Simulation summary

When the reaction Mo(NH)I3* → MoI3* + NH* on Mo/N-terminated β-Mo2N(001) is calculated with harmonic transition-state theory on r²SCAN+rVV10//rev-vdW-DF2 (remark: the same calculation in rev-vdW-DF2 missed its lab check on barriers; only an estimate, as no saddle converged), the common logarithm of the rate constant of the back reaction in s⁻¹ per site, at 300 °C and unit coverages is 8.7. When CH3CHCH2* dissociation to CH2CHCH2* + H* on the CoSi2(110) surface exposing both Co and Si is calculated with harmonic transition-state theory on rev-vdW-DF2 (remark: this method missed its lab check on barriers), the log₁₀ of the forward rate constant kf (s⁻¹) at 200 °C is 4.9, the log₁₀ of the forward rate constant kf (s⁻¹) at 300 °C is 6.3, the log₁₀ of the forward rate constant kf (s⁻¹) at 400 °C is 7.3, the common logarithm of the rate constant of the back reaction in s⁻¹ per site, at 300 °C and unit coverages is 9.3 and the log10 γ at 300 °C, γ = reaction probability per gas-surface collision is -0.4. When an O atom (neighbours Ga at 1.84 Å (which has 4 O), Ga at 1.85 Å (4 O), In at 2.39 Å (4 O); 3.16 Å from the defect) at an O vacancy holding one H (charge -1; as H on metal; the missing O was bonded to 3 In; nearest metals In at 1.6 Å, In at 2.1 Å, Ga at 3.1 Å, In at 3.5 Å and In at 3.6 Å) in a-InGaO (In:Ga = 1:1) is calculated with r2SCAN (remark: such values missed their lab check; a learned potential made the glass; it may ionize in a larger cell; metals trap two of the electrons, and in HSE06 such forms are almost never as stable as charge +1), the C_Q(¹⁷O) is 5.05 MHz and the EFG asymmetry parameter η is 0.32. When tBuOH adsorbed on bare Mo(110) (molecularly adsorbed at 0.89 per nm²) is calculated with r²SCAN+rVV10, the sum of the net atomic Bader charges over the adsorbate is -0.08 e and the ΔΦ is -1.17 eV. We ran r²SCAN+rVV10 on polar orthorhombic Hf0.5Zr0.5O2 (space group 29) with cation-site Al at 6.25% and compensating O vacancies on 1.56% of the O sublattice ((001) layer under equibiaxial strain of -2%, one Hf15Zr15Al2O63 special quasi-random cell, domain-wall-free switching through Pbcm with oxygen displaced across the cation layers) and found that its average volume per cation in the transition-state structure is 32.00 Å3 and its calculated band gap (at the transition state) is 3.74 eV. We ran HISS + one-dimensional multiphonon theory with HSE06 coupling on Ti(i) in monoclinic hafnium oxide (N↑ − N↓ equivalent to 0 μB at q = 0 and 1 μB at q = -1) (remark: the spin is unsure; a lower electronic state was found; the carrier changes its orbital on the way; from an extrapolated curve; such values missed their lab check badly, and real capture can be far faster) and found that its σn(T = 300 K) for direct multiphonon capture of an electron at a defect of charge 0 is 2.7e-15 cm². When a 6-atom tungsten nucleus on the clean α-Al2O3(0001) surface (without surface reaction) is calculated with r²SCAN+rVV10 (remark: this method missed its lab check; the flat form isn't level), the energy of the heaped or upright form less the flat-lying form is -0.27 eV. When one CO molecule in hydrogenated amorphous silicon carbonitride (SiCN:H) with 39% H (modelled as Si36N22C28H54) is calculated with rev-vdW-DF2 on r²SCAN+rVV10 geometries (remark: not checked against measurements; the glass is a bond-switching model; for the intact gas, which may also react with the glass), the insertion energy at the most favorable site (from the gas phase, negative when bound, median across 5 cells) is -0.29 eV. We ran binary-encounter-Bethe (BEB) theory on Hartree-Fock orbitals with an ωB97M-V threshold on gaseous GeMe3(tBu) (name: (tert-butyl)trimethylgermane) (remark: not checked against measurements) and found that its total electron impact ionisation cross-section at 70 eV is 22.9 Å², its total electron impact ionisation cross-section at 100 eV is 22.1 Å², its total electron impact ionisation cross-section at 200 eV is 17.3 Å², its total electron impact ionisation cross-section at 500 eV is 9.99 Å² and its total electron impact ionisation cross-section at 1000 eV is 6.02 Å². We ran HSE06 on r²SCAN geometries on an O atom (bonded to 1 In, 2 Ga and 1 Zn; 3.06 Å from the defect) at an O vacancy holding one H (charge -1; as H on metal; the missing O was bonded to 1 Ga and 2 Zn; nearest metals Zn at 1.3 Å, Zn at 1.6 Å, Ga at 1.7 Å, In at 3.1 Å and Zn at 3.5 Å) in low-density amorphous structure of InGaZnO4 at 5.24 grams per cubic centimetre (remark: such values missed their lab check; a learned potential made the glass; metals trap two of the electrons, and in HSE06 such forms are almost never as stable as charge +1) and found that its C_Q(¹⁷O) is 2.98 MHz. When the reaction Si-CH3 + H2O → Si-OH + CH4 of one molecule with one Si-CH3 bond in porous organosilicate glass (SiCOH) with two methyl groups to three Si (modelled as Si27C18O45H54) (at one 1.83 Å bond picked for a low transition state, with the attacked Si bonded to 3 O and 1 C, and the leaving C to 3 H and 1 Si at angles of 110°, 110° and 112° to the bond) is calculated with transition-state theory on r²SCAN+rVV10 (remark: not checked against measurements; the glass is a bond-switching model; no tunnelling or back reaction), the decadic logarithm of the kinetic prefactor in s⁻¹ with the zero-point vibrational term at 25 °C is 12.6, the log10 rate coefficient (s⁻¹, molecule already at the bond, 400 °C) is -3.3, the decadic logarithm of the rate in s⁻¹, normalised per bond, with the dissolved molecules in equilibrium with 1 bar of gas at 400 °C is -7.0, the decadic logarithm of the kinetic prefactor in s⁻¹ with the zero-point vibrational term at 400 °C is 11.4, the log10 rate coefficient (s⁻¹, molecule already at the bond, 900 °C) is 2.6 and the decadic logarithm of the rate in s⁻¹, normalised per bond, with the dissolved molecules in equilibrium with 1 bar of gas at 900 °C is -1.8. When interstitial C in HfZrO4 in P-1 (an ordered alloy) is calculated with r2SCAN (remark: the spin is unsure; a lower state may be missing), the number of unpaired electrons per defect of charge +4 is 0.0, the number of unpaired electrons per defect of charge +2 is 0.0, the number of unpaired electrons per defect of charge +1 is 1, the number of unpaired electrons per defect of charge 0 is 0.0 and the on-site magnetic moment of C in the +1 charge state, integrated over the PAW sphere is 0.34 μ_B. When an isolated neutral Rb–Ba atom pair (head-on impact, CM-frame energies, lowest electronic state obtained) is calculated with scalar-relativistic r²SCAN (remark: not checked against measurements), the minimum approach distance at an energy of 1 eV is 2.846 Å, the minimum approach distance at an energy of 3 eV is 2.436 Å, the minimum approach distance at an energy of 10 eV is 2.023 Å, the minimum approach distance at an energy of 30 eV is 1.659 Å, the minimum approach distance at an energy of 100 eV is 1.286 Å and the minimum approach distance at an energy of 300 eV is 0.971 Å. We ran r²SCAN-D4/SMD//B3LYP-D4 on the reaction of the HF2⁻ anion with Al(OH)F(H2O)–OAl(OH)2(H2O) (model compound for Al2O3) that cleaves the Al–O linkage in water (3 additional explicit water molecules, 1 M etchant, pathway in which the metal first binds the incoming group) (remark: this method missed its lab check; the metal has fewer neighbors than in many solids, so may react far more easily than its film; the metal may hold too few waters; ωB97M-V's barriers on metals are below measured ones; forms with a further bridge, which can be much lower, were left out) and found that its ΔG‡(25 °C, largest rise from reactants or any earlier minimum) is 35.8 kJ/mol and its log10 of the per-bond transition state theory rate in s⁻¹ at 25 °C in 1 M etchant is 6.5. When acetylacetone (enol) adsorbed on β-Si3N4(0001) with 6.0 OH and 6.0 NH per nm² (coverage 0.67 per nm², intact) is calculated with CCSD(T)-corrected RPA+rSE//r²SCAN+rVV10 (remark: not checked against measurements; the surface is metastable, as it has a lower form), the Ead (negative values indicate attraction to the surface) is -0.69 eV. When the etch step (*O)2SiF2 + CH3F(g) → (*O)SiF3 + *OCH3 (CH3F breaking the Si-O back bond) on α-quartz SiO2(0001) with 9.7 geminal silanols per nm² (1.44 nm² cell) is calculated with transition-state theory on HSE06-D3(BJ)//r²SCAN+rVV10 (remark: r2SCAN+rVV10 missed its lab check on barriers), the log base 10 of the number of barrier crossings per second per open site from the gas at 25 °C and 1 Torr is -51.6, the log base 10 of the number of barrier crossings per second per open site from the gas at 250 °C and 1 Torr is -28.9, the log base 10 of the number of barrier crossings per second per open site from the gas at 600 °C and 1 Torr is -16.6, the base-10 logarithm of the first-order rate constant in s⁻¹ for reaction of the adsorbed reactant at 25 °C is -48.1, the base-10 logarithm of the first-order rate constant in s⁻¹ for reaction of the adsorbed reactant at 250 °C is -23.0 and the base-10 logarithm of the first-order rate constant in s⁻¹ for reaction of the adsorbed reactant at 600 °C is -9.6. When the surface step SiClN(CH3)2(ads) → SiN(CH3)2(ads) + Cl(ads) on CsCl-structured RuSi(110) with mixed Ru/Si termination is calculated with r²SCAN+rVV10//rev-vdW-DF2 (remark: the same calculation in rev-vdW-DF2 missed its lab check), the forward activation barrier from the adsorbed reactant is 0.82 eV. When the reaction Hf-O + NH3 → Hf-NH2 + H-O of one molecule with one Hf-O bond in amorphous HfSiO4 (at one 1.97 Å bond picked for a low transition state and for a low product, with the attacked Hf bonded to 6 O, and the leaving O to 2 Hf at an angle of 107° to the bond) is calculated with transition-state theory on r²SCAN+rVV10 (remark: not checked against measurements; a learned potential made the glass; other bonds change too; the search is unsure in glasses with a metal; the attacked bond doesn't fully break; no tunnelling or back reaction), the decadic logarithm of the rate in s⁻¹, normalised per bond, with the dissolved molecules in equilibrium with 1 bar of gas at 400 °C is 0.3 and the decadic logarithm of the rate in s⁻¹, normalised per bond, with the dissolved molecules in equilibrium with 1 bar of gas at 900 °C is 4.8. We ran transition-state theory on ωB97M-V//r²SCAN+rVV10 on the reaction O-H* + O-Hf(C5H5)(NMe2)2* → (O)2Hf(C5H5)(NMe2)* + HNMe2 (later ligand exchange; following O-H* + HfCp(NMe2)3 → O-Hf(C5H5)(NMe2)2* + HNMe2; the grafted Hf is bonded to two O of the surface) on hydroxylated monoclinic ZrO2(-111) with 4.5 bridging OH/nm² (surface cell area 1.33 nm²) (remark: r2SCAN+rVV10 missed its lab check on barriers) and found that its base-10 logarithm of the barrier-crossing rate constant in s⁻¹ at 100 °C is 6.9, its base-10 logarithm of the barrier-crossing rate constant in s⁻¹ at 200 °C is 8.0, its base-10 logarithm of the barrier-crossing rate constant in s⁻¹ at 300 °C is 8.8 and its base-10 logarithm of the barrier-crossing rate constant in s⁻¹ at 400 °C is 9.3. When the gas-phase dissociative electron attachment e⁻ + GeHEt2 → GeEt2⁻ + H is calculated with PBE0-D3(BJ)//ωB97X-D3(BJ) (remark: not checked against measurements), the thermochemical threshold at 0 K is 1.66 eV. We ran B3LYP-D4/C-PCM with 12 explicit outer waters on aqueous C10H16N2O8 (singlet, protonated at amine N ×2 and carboxyl O ×2; ligand, in any protonation state: ethylenediaminetetraacetate) and found that its mean number of hydrogen bonds accepted from the solute by outer-shell water molecules is 2 and its avg. no. of H-bonds accepted from outer H₂O is 7.3. When the first transition state in the aqueous cleavage of the Si-O bond of Si(OH)3-OAs(OH)2 (a cluster model of arsenic-doped oxide) by HF with H3O⁺ (3 further explicit waters, etchant at 1 mol/L, its parts already together, associative path; at this point: Si-F forms and H transfer) is calculated with B3LYP-D4/C-PCM, the silicon–oxygen separation along the bond to the leaving group is 1.619 Å, the imag. freq. (abs. value) is 175 cm-1, the Si···F distance for the bond being formed is 2.415 Å and the angle of the bond being formed to the leaving-group bond is 83 °. When gaseous Ru(C6H6)(cod) (name: (benzene)(1,5-cyclooctadiene)ruthenium) is calculated with r²SCAN-D4//ωB97X-D3(BJ) (remark: not checked against measurements), the IP_vert is 6.71 eV and the IE_ad is 6.16 eV. We ran ωB97M-V//ωB97X-D3(BJ) on gaseous SiF2(NEtMe) (name: (ethylmethylamido)difluorosilicon) and found that its proportion of Si 3p character in the extra electron's orbital in the optimised anion structure is 39 %, its proportion of Si 3s character in the extra electron's orbital in the optimised anion structure is 35 %, its proportion of F 2p character in the extra electron's orbital in the optimised anion structure is 11 %, its proportion of N 2p character in the extra electron's orbital in the optimised anion structure is 4 % and its rms radius of the added electron's orbital at the anion equilibrium geometry is 1.7 Å. We ran optB88-vdW//rev-vdW-DF2 on an adlayer of IrCp on Ir(211) (1.82 nm² surface supercell) (remark: not checked against measurements; lies above a mixture of thinner and denser layers in rev-vdW-DF2) and found that its average formation energy per adsorbate with respect to solid Ir, CH4 gas and H2 gas, 3.8 adsorbates/nm² is 4.92 eV. We ran HSE06 (partly with r²SCAN force constants) + T-matrix and Boltzmann transport on F(N) in boron nitride (BN) in F-43m (charge q = 0, n_def = 1×10²⁰ cm⁻³) (remark: the same calculation in r2SCAN missed its lab check; from a small supercell, whose images affect the defect strongly; rough, as a distortion around the defect is nearly unstable) and found that its lattice thermal conductivity at 300 K with a boundary scattering length of 20 nm is 56.8 W m⁻¹ K⁻¹, its lattice thermal conductivity at 300 K with a boundary scattering length of 100 nm is 136 W m⁻¹ K⁻¹ and its lattice thermal conductivity at 300 K with a boundary scattering length of 1000 nm is 228 W m⁻¹ K⁻¹. We ran HSE06 on the Vac(Si)–C(Si) complex in zinc blende SiGe in F-43m (ordered compound, not a random alloy, M_tot(q = +1) = 1 μB, M_tot(q = 0) = 0 μB) (remark: the same atoms are lower as another defect; the spin is unsure; may be a broken-symmetry spin state; such values missed their lab check) and found that its full width at half maximum of the emission band at 0 K for electron capture at charge +1 is 0.05 eV. When TiO2 in the rutile structure with Al on 2 of the Ti sites and 1 O site left vacant in 16 formula units ((110) film held at 50% of the full epitaxial strain for a RuO2 substrate, most favorable configuration found, Cm (No. 8), ideal rutile coordinate system with a ≤ b) is calculated with PBEsol (remark: the same calculation in r2SCAN+rVV10 missed its lab check; the rutile cell can't hold a distortion that may lower it; for one orientation of the dopants; the cell is polar, so this may be a frozen ferroelectric's response; r2SCAN+rVV10 missed a lab check of how strain shifts anatase's soft mode; undoped rutile TiO2 comes out much too soft), the soft TO mode frequency for E ∥ a is 90 cm-1, the soft-mode frequency (E ∥ b) is 90 cm-1, the soft-mode frequency along the c axis is 142 cm-1, the fractional soft-mode contribution to ε_ion along a is 0.28, the ratio of the soft-mode dielectric strength to the ionic permittivity along b is 0.28 and the fraction of the c-axis ionic permittivity due to the soft mode is 0.39. When gaseous TeMe (name: methyltellurium) is calculated with r²SCAN-D4//ωB97X-D3(BJ) (remark: not checked against measurements), the IP_vert is 8.30 eV, the IE_ad is 8.31 eV, the vertical electron affinity (VEA) is 1.58 eV, the adiabatic EA is 1.61 eV and the anion VDE is 1.63 eV. We ran HSE06 on C on Si's site next to interstitial H in 4H-SiC in P63mc (on the quasi-cubic site of Si, net spin 1 μB at charge 0 and 0 μB at charge -1) (remark: such values missed their lab check) and found that its reorganisation energy λ for q = 0, starting at the q = -1 equilibrium geometry is 0.83 eV, its Huang–Rhys factor S for relaxation in charge state 0 from the geometry of charge state -1 is 5.1, its effective phonon frequency ħΩ for charge state 0 in the 0/-1 configuration coordinate diagram is 168 meV, its reorganisation energy λ for q = -1, starting at the q = 0 equilibrium geometry is 0.44 eV, its Huang–Rhys factor S for relaxation in charge state -1 from the geometry of charge state 0 is 2.8 and its effective phonon frequency ħΩ for charge state -1 in the 0/-1 configuration coordinate diagram is 166 meV. When the gas-phase dissociative ionization e⁻ + B(O)Me → BO + CH3⁺ + 2 e⁻ is calculated with r²SCAN-D4//ωB97X-D3(BJ) (remark: not checked against measurements), the thermochemical threshold at 0 K is 14.75 eV. We ran DD-PBE0 on O-site N in amorphous In-Zn mixed oxide ([In]:[Zn] = 1:1) (where the removed O had bonds to Zn (1.96 and 2.22 Å) and In (2.09 and 2.14 Å)) (remark: a learned potential made the glass; not checked against measurements, and a related check on crystals missed; one site in one model) and found that its energy of the oxygen vacancy filling reaction with half a molecule of N2 (defect charge 0 unfilled and -1 filled, Fermi level at the conduction band minimum, negative if favoured) is 0.86 eV and its energy of the oxygen vacancy filling reaction with half a molecule of N2 (defect charge +2 unfilled and -1 filled, Fermi level at the conduction band minimum, negative if favoured) is 1.05 eV.